Calculated properties

Formula  Symmetry  System  Theory  Remark  Result
a-InGaZnO4 obtained at a quenching rate of 270 K ps⁻¹  -  O atom (bonded to 3 Ga; 2.22 Å from the defect) at an O vacancy holding one H (charge -1; as H on metal; the missing O was bonded to 2 In and 2 Ga; nearest metals Ga at 1.8 Å, Ga at 2.3 Å, In at 2.5 Å, Zn at 3.4 Å and In at 3.5 Å)  DFT-r2SCAN  not checked against measurements; a learned potential made the glass; the structure isn't a minimum in HSE06; it may ionize in a larger cell; metals trap two of the electrons, and in HSE06 such forms are almost never as stable as charge +1; includes a lasting rearrangement of the glass; without the cell's charged background, about 0.2 eV higher per unit of positive charge; with the core hole its sign may differ  initial-state ΔBE(O 1s) vs. the O mean in the defect-free film 0.12 eV; initial-state O 1s core-level binding energy shift relative to the same atom in the defect-free structure 0.32 eV
pristine Ru(0001) compared to a-HfO2 with a surface OH density of 6.7 per nm²  -  initial uptake of Hf(NO3)4 with no inhibitor, precursor at 10 Pa  transition-state theory on optB88-vdW//r2SCAN+rVV10 (no better than guessing on published processes)  r2SCAN+rVV10 missed its lab check on sticking probabilities; first steps on ideal surfaces, not a film's selectivity; one patch of a glass that a learned potential made; this approach missed its lab check on selectivity; uptake on HfO2 may be too high; uptake on Ru(0001) may be too high  log10 of the ratio of the uptake rate on Ru(0001) to that on HfO2 at 150 °C 0.0; log10 of the ratio of the uptake rate on Ru(0001) to that on HfO2 at 250 °C 0.0; log10 of the ratio of the uptake rate on Ru(0001) to that on HfO2 at 350 °C 0.0
bare Ir(111)  -  reaction SiHMe3 → SiMe3* + H* (dissociative adsorption), 1.02 nm² cell  r2SCAN+rVV10  not checked against measurements  reaction energy from separated reactants to product -1.92 eV; reaction energy for the lowest-energy site found, from separated reactants to product -2.02 eV
clean (110) surface of RuAl  -  O atom (bonded to C; one of 3 alike) of intact adsorbed dicobalt hexacarbonyl tert-butylacetylene, coverage 1.00 per nm²  RPBE ΔSCF on r2SCAN+rVV10 geometries  not checked against measurements; at best metastable, as a reacted form is lower  core-level O 1s binding-energy shift (relative to O bonded to C in gaseous CCTBA, after adding the adsorbate-free surface's work function) -1.90 eV
atomic Cl on the mixed Al/Rh-terminated RhAl(110) surface  -  -  RPBE//rev-vdW-DF2  the same calculation in rev-vdW-DF2 missed its lab check  E_ads (negative if bound) -3.00 eV; E_f (vs. HCl(g), H2(g)) -0.80 eV
rutile TiO2 with 1 Ca for Ti and 2 Ta for Ti in 16 formula units  -  lowest arrangement found, stress-free, space group P1, the ideal rutile cell's axes a ≤ b  DFT-PBEsol  not checked against measurements; the rutile cell can't hold a distortion that may lower it; functionals disagree on how polar it is; undoped rutile TiO2 comes out much too soft; includes local shifts around the defects  average a-axis polar displacement of titanium atoms 0.034 Å; mean polar off-centring of titanium along the b axis 0.031 Å; mean Ti polar displacement ⟨uc⟩ 0.042 Å
4H-SiC  -  titanium interstitial defect (Ti_i), 4H polytype, charge +3, spin 1/2, about Cs symmetry, nucleus: Ti with 6 C at 1.96 to 2.42 Å and 6 Si at 2.23 to 2.54 Å, part of the defect and with the most spin  r2SCAN on HSE06 geometries  not checked against measurements; a mean over unlike nuclei or directions  ⁴⁷Ti quadrupolar coupling constant 35.0 MHz
methylated amorphous SiO2 (a model of SiOCH), with 2.8 Si-CH3 and 1.4 OH per nm²  -  tetrakis(dimethylamido)titanium adsorbed, 1.45 nm² cell  optB88-vdW//r2SCAN+rVV10  not checked against measurements; one patch of a glass that a learned potential made; the slab may have a lower form  E_ads of the molecule (negative = bound) -1.16 eV
ZrN  Fm-3m  Al migration by the vacancy mechanism, on Zr's site, paired with a vacancy of Zr, rich limits set by the pure elements or spontaneous vacancies, ignoring other compounds  PBEsol on r2SCAN geometries  the same calculation in r2SCAN missed its lab check; diffusion in real samples may be far faster  Ea for diffusion, equilibrium cv, Zr-rich 6.88 eV; Ea for diffusion, equilibrium cv, N-rich 3.90 eV
amorphous Al2O3 at a coverage of 7.2 OH/nm² after conversion of one O-H* site to O-Mo(NMe₂)₃* by Mo(NMe₂)₄ with release of HNMe₂  -  reaction Mo(NMe2)3* + H2 → MoH(NMe2)2* + HNMe2, 1.11 nm² cell  optB88-vdW//r2SCAN+rVV10  not checked against measurements; a structure isn't fully relaxed; one patch of a glass that a learned potential made; the path was followed in a higher electronic state; the precursor's own reaction is doubtful; the slab has a lower form  reaction energy with the products still adsorbed, referenced to the separated reactants -0.31 eV
clean (10-10) surface of AlN  -  Si atom (in C4H13N2Si; bonded to H and 2 N, and to N of the surface) of reacted SiH(NMe2)3 (split into C4H13N2Si (on Al and N) and C2H6N (on Al)), coverage 1.08 per nm²  HSE06 ΔSCF on r2SCAN+rVV10 geometries  not checked against measurements; other products may be lower  core-level Si 2p3/2 binding-energy shift (relative to Si bonded to H and 3 N in gaseous SiH(NMe2)3) 0.23 eV
O(2×2)/Ru(0001) surface with hcp-site O at 1/4 ML coverage  -  C atom (bonded to 2 O and C) of intact adsorbed acetic acid, coverage 0.99 per nm²  RPBE ΔSCF on r2SCAN+rVV10 geometries  not checked against measurements  C 1s core-level shift relative to C bonded to 2 O and one C in gas-phase AcOH after adding the work function of the adsorbate-free surface -2.50 eV
Mo3Al  Pm-3n  randomly placed Mo atoms on Al sites, 6.2 per 100 lattice sites, or 25% of the Al sites, atoms at rest, averaged over directions  r2SCAN + Kubo-Greenwood on PBEsol geometries  not checked against measurements  ρ0 91.1 μΩ·cm; specific residual resistivity of the defects ρ0/c 15 μΩ cm per % of sites
amorphous Si3N4 with 4.3 NH2 and 4.3 NH per nm²  -  reaction N-H* + Ti(NMe2)4 → N-Ti(NMe2)3* + HNMe2 (Ti(NMe2)4 = tetrakis(dimethylamido)titanium) at a full inhibitor layer of acetic acid (bound by AcOH + NH2* → C2H3O2* + NH3; 4.3 per nm²), 1.16 nm² cell  HSE06-D3(BJ)//r2SCAN+rVV10  not checked against measurements; its edge-sharing tetrahedra may be unusually reactive; one patch of a glass that a learned potential made; the slab has a lower form  ΔETS (vs. separated reactants) 0.82 eV; ETS − EIS, with the adsorbed state as initial state (IS) 1.66 eV; transition-state energy difference between the inhibited and uninhibited surfaces (inhibited − uninhibited, each at its best site) 1.30 eV; reaction energy with the products still adsorbed, referenced to the separated reactants 0.73 eV; overall reaction energy, separated reactants to separated products 0.40 eV
(100) face of β-ZrF4  -  reaction Zr(HCOO)2* + F* + HCOOH(g) → Zr(HCOO)3* + HF(g) at a top Zr atom (originally bonded to 6 F), 1.54 nm² cell  HSE06-D3(BJ)//r2SCAN+rVV10  not checked against measurements  ligand-uptake reaction energy -0.38 eV
amorphous In-Zn oxide (In:Zn = 1:3)  -  Zn atom (neighbours O at 1.94, 1.96 and 2.10 Å; H at 1.57 Å; nearest metal Zn at 2.82 Å; 1.57 Å from the defect) at an O vacancy holding one H (charge -1; as H on metal; the missing O was bonded to 1 In and 3 Zn; nearest metals In at 1.4 Å, Zn at 1.8 Å, Zn at 2.1 Å, Zn at 2.7 Å and Zn at 3.3 Å)  HSE06 on r2SCAN geometries  such values missed their lab check; a learned potential made the glass; it may ionize in a larger cell; metals trap two of the electrons, and in HSE06 such forms are almost never as stable as charge +1; the sign means little, as η is near 1  ⁶⁷Zn quadrupole coupling constant (C_Q) -27.4 MHz; EFG tensor asymmetry 0.95
FeSi-type CoSi  -  substitutional phosphorus impurity at the silicon site (PSi)  DFT-r2SCAN  a doubtful electronic state; not checked against measurements  lowest eigenvalue of the elastic dipole tensor (positive for lattice expansion) -2.6 eV; intermediate eigenvalue of the elastic dipole tensor (positive for lattice expansion) -0.2 eV; largest principal value of the elastic dipole tensor (positive for lattice expansion) -0.2 eV
fluorine-doped silicate glass (SiOF) with 7 at% F (Si36F8O68 supercell)  -  reaction Si-O + H2O → Si-OH + H-O of one molecule with one Si-O bond, at one 1.62 Å bond picked for a low transition state, with the attacked Si bonded to 1 F and 3 O, and the leaving O to 2 Si at an angle of 135° to the bond  r2SCAN+rVV10  barely checked against measurements; the glass is a bond-switching model; probably about 0.2 eV too low, to judge by coupled cluster on molecules  TS energy (relative to the isolated molecule and bare glass) 0.59 eV; barrier height from the molecule's lowest-energy configuration adjacent to the bond 1.01 eV
TS1 (Si(GeH3)2F-GeH3 + HF, Si–Ge cleavage, SiGe cluster model, aq.)  -  3 further explicit waters, etchant at 1 mol/L, associative path; at this point: Si-F forms and 2 H transfers  B3LYP-D4/C-PCM  -  r(Si–Ge_leaving) 2.391 Å; imaginary frequency magnitude 447 cm-1; forming Si–F bond distance 2.257 Å; angle between the forming bond and the leaving-group bond 81 °
TiN(001)/m-ZrO2(010)/TiN(001) stack with 5.5 extra O atoms per nm²  -  added C atom (bonded to 1 N at 1.34 Å, 2 Ti at 1.94 to 2.11 Å and 1 Zr at 2.38 Å; 0.8 Å outside the electrode's outer plane) at C on O's site (0.8 Å outside the electrode's outer plane) in a stack  DFT-r2SCAN  one small model of the interface; includes a wider rearrangement of the stack; atoms move off their sites  ground-state net Bader charge on the carbon atom -0.36 e
regular Si-Si bond site near the interface in model 3 of the SiO2/Si(001) stack  -  1.6 Å into the Si from interface 1, total charge 0, reaction: Si-Si + H2 → Si-H + H-Si  r2SCAN+rVV10 + transition-state theory with a kT/h prefactor  one path at one site in one model; the reactants have a lower arrangement; not checked against measurements  log10 of the forward rate constant (s⁻¹) from the ZPE-corrected barrier at 125 °C -5.8; log10 of the forward rate constant (s⁻¹) from the ZPE-corrected barrier at 400 °C 2.1
surface decomposition of SiI3CH3* to SiI2CH3* + I* on the Si termination of NbSi2(10-12)  -  -  rev-vdW-DF2  -  d(Si–I) at the transition state for the bond being cleaved 2.64 Å; transition-state imaginary-mode wavenumber with immobile slab atoms, sign dropped 33 cm-1; net charge on the adsorbate at the saddle point (Bader partitioning) -0.14 e; E_ZPE(TS) − E_ZPE(IS) -0.02 eV
ZnO  -  substitutional nitrogen impurity at the oxygen site paired with a hydrogen interstitial defect (N_O–H_i), in its lowest form at each charge  DFT-HSE06  not checked against measurements  lowest eigenvalue of the elastic dipole tensor in charge state 0 (positive for lattice expansion) -0.3 eV; intermediate principal elastic dipole component, charge 0 (sign convention: positive = expansive) 3.9 eV; maximum eigenvalue of the elastic dipole tensor Pij for q = 0 (positive = expansive) 4.4 eV
cobalt–tin neutral-atom pair in isolation  -  lowest electronic state found, positive if the Sn end is positive  scalar-relativistic r2SCAN  -  electric dipole moment at an internuclear distance of 1.3 Å -0.57 D; electric dipole moment at an internuclear distance of 1.4 Å 0.66 D; electric dipole moment at an internuclear distance of 1.5 Å 0.19 D; electric dipole moment at an internuclear distance of 1.6 Å -0.21 D; electric dipole moment at an internuclear distance of 1.8 Å -0.56 D; electric dipole moment at an internuclear distance of 2 Å -0.71 D